Compound; Symmetry; System; Method; Remark; Result
non-crystalline Ga-Zn oxide of metal composition Ga:Zn = 1:2; -; "O atom (neighbours Ga at 1.81 Å (which has 4 O), Zn at 1.93 Å (4 O), Zn at 1.95 Å (4 O); 3.37 Å from the defect) at an O vacancy holding one H (charge -1; as H on metal; the missing O was bonded to 2 Ga and 1 Zn; nearest metals Zn at 1.6 Å, Ga at 1.8 Å, Zn at 3.0 Å, Ga at 3.2 Å and Zn at 3.3 Å)"; HSE06 ΔSCF on r2SCAN geometries; "not checked against measurements; a learned potential made the glass; metals trap two of the electrons, and in HSE06 such forms are almost never as stable as charge +1; without the cell's charged background, about 0.2 eV higher per unit of positive charge"; core-level O 1s binding-energy shift (relative to its element's mean in the defect-free film) 0.19 eV
monoclinic hafnium dioxide; -; (In_{Hf}–Hᵢ) defect complex, charge 0, atom: O with 2 Hf at 2.01 to 2.03 Å and 1 In at 2.23 Å, 2.2 Å from the defect; HSE06 ΔSCF on r2SCAN geometries; such values missed their lab check; "core-level O 1s binding-energy shift (relative to the same site in the perfect crystal) -0.35 eV; core-level O 1s binding-energy shift (relative to the mean over O's sites in the perfect crystal) -0.61 eV"
hydroxylated α-cristobalite SiO₂(101) (single silanols, 4.9 OH/nm²); -; "O atom (in C6H20HfN3O3Zr; bonded to Zr and Hf) of the adsorbed product of the step Zr-O-H* + Hf(NMe2)4 → Zr-O-Hf(NMe2)3* + HNMe2 (earlier: ZrCl4 binds at O-H and loses Cl as HCl, then H2O replaces the grafted group's Cl with OH, releasing HCl (three times)), θ = 0.61 nm⁻²"; PBEsol ΔSCF on r2SCAN+rVV10 geometries; "not checked against measurements; the product may have lower forms"; core-level O 1s binding-energy shift (relative to O bonded to 2 H in gaseous H2O) -4.21 eV
monoclinic zirconium oxide; P2₁/c; In_{Zr}, charge -1, atom: O with 3 Zr at 2.12 to 2.22 Å and 1 In at 2.40 Å, 2.4 Å from the defect; r2SCAN ΔSCF; such values missed their lab check; "core-level O 1s binding-energy shift (relative to the same site in the perfect crystal) -0.49 eV; core-level O 1s binding-energy shift (relative to the mean over O's sites in the perfect crystal) -0.27 eV; initial-state part of the O 1s shift (relative to the same site in the perfect crystal) -0.46 eV; final-state (screening) part of the O 1s shift (relative to the same site in the perfect crystal) -0.03 eV"
amorphous InGaZnO₄; -; "O atom (neighbours Ga at 1.86 Å (which has 5 O), In at 2.09 Å (5 O), In at 2.12 Å (5 O); 3.39 Å from the defect) at an O vacancy holding one H (charge -1; as H on metal; the missing O was bonded to 3 In and 1 Zn; nearest metals Zn at 1.6 Å, In at 2.0 Å, In at 2.3 Å, In at 2.5 Å and Ga at 3.6 Å)"; r2SCAN ΔSCF; "not checked against measurements; a learned potential made the glass; metals trap two of the electrons, and in HSE06 such forms are almost never as stable as charge +1; without the cell's charged background, about 0.2 eV higher per unit of positive charge"; core-level O 1s binding-energy shift (relative to its element's mean in the defect-free film) -0.40 eV
monoclinic HfO₂(001)/amorphous SiO₂ stack; -; "O atom (bonded to 1 H at 0.96 Å and 2 Hf at 2.05 to 2.25 Å; bonded to the added H; 0.3 Å into the monoclinic HfO2 from the interface) at an O vacancy with added 2 H (charge +2; 0.1 Å into the monoclinic HfO2 from the interface) in a stack"; r2SCAN ΔSCF on HSE06 geometries; "atoms' shifts narrowly missed their lab check; one small model of the interface"; core-level O 1s binding-energy shift (relative to the same atom without the defect) 3.11 eV
amorphous Ga-Zn oxide (Ga:Zn = 2:1); -; O atom (of those within 4 Å) whose 1s level changes most at interstitial H (charge -1); r2SCAN ΔSCF; "not checked against measurements; a learned potential made the glass; without the cell's charged background, about 0.2 eV higher per unit of positive charge; most sites include a lasting rearrangement of the glass; most sites probably have a lower form"; "core-level O 1s binding-energy shift (relative to its element's mean in the defect-free film, mean over 6 sites) -0.28 eV; core-level O 1s binding-energy shift (relative to its element's mean in the defect-free film, lowest of 6 sites) -1.07 eV; core-level O 1s binding-energy shift (relative to its element's mean in the defect-free film, highest of 6 sites) 0.34 eV"
amorphous In-Ga-Zn oxide (In:Ga:Zn = 5:1:6); -; "O atom (neighbours Ga at 1.91 Å (which has 3 O), Zn at 1.96 Å (4 O), Zn at 2.02 Å (4 O), Zn at 2.05 Å (4 O); 2.48 Å from the defect) at an O vacancy (charge 0; the missing O was bonded to 1 In, 1 Ga and 2 Zn; nearest metals Ga at 1.5 Å, In at 2.0 Å, Zn at 2.1 Å, Zn at 2.8 Å and Zn at 2.9 Å)"; LAK ΔSCF on r2SCAN geometries; "not checked against measurements; a learned potential made the glass"; core-level O 1s binding-energy shift (relative to its element's mean in the defect-free film) 0.46 eV